Calculations on AlCl3 (P321, no. 150) with PBE+D3(BJ) yield an average high-frequency dielectric constant of 3.667.
Calculations on TiSiO4 (Cmmm, no. 65) with DFT-PBE (remark: doubtful) yield an average high-frequency dielectric constant of 5.748.
With DFT-PBEsol, we obtain for tetragonal ZrOS (P4/nmm, no. 129) (-1% uniaxial strain along [110]) (remark: doubtful) an average high-frequency dielectric constant of 10.53 and an isotropically averaged refractive index n(λ → ∞) of 3.245.
Calculations on WMoSe2Te2 (P-6m2, no. 187) (-0.75% biaxial strain in the (0001) plane) with PBEsol+D3(BJ) (remark: doubtful) yield an average high-frequency dielectric constant of 16.92.
With PBE+D3(BJ), we obtain for ZnO (remark: doubtful) an average high-frequency dielectric constant of 5.370. When ZnO (P63mc) is measured, the electronic permittivity is 3.75 (wurtzite).
Calculations on SnSSe (I2_12_12_1, no. 24) with PBE+D3(BJ) (remark: doubtful) yield an average high-frequency dielectric constant of 7.457 and an isotropically averaged refractive index n(λ → ∞) of 2.731.
With DFT (LDA), we obtain for PbFCl-type CaFCl an average high-frequency dielectric constant of 3.181, an isotropically averaged refractive index n(λ → ∞) of 1.783 and a birefringence Δn (ne − no) of -0.032. As measured, it has a refractive index of 1.668 (rorisite, at 589 nm, in the basal plane).
Calculations on spinel MgRh2O4 (Fd-3m) with DFT (r2SCAN) yield an average high-frequency dielectric constant of 6.141, an isotropically averaged refractive index n(λ → ∞) of 2.478 and a birefringence Δn (ne − no) of 0.000.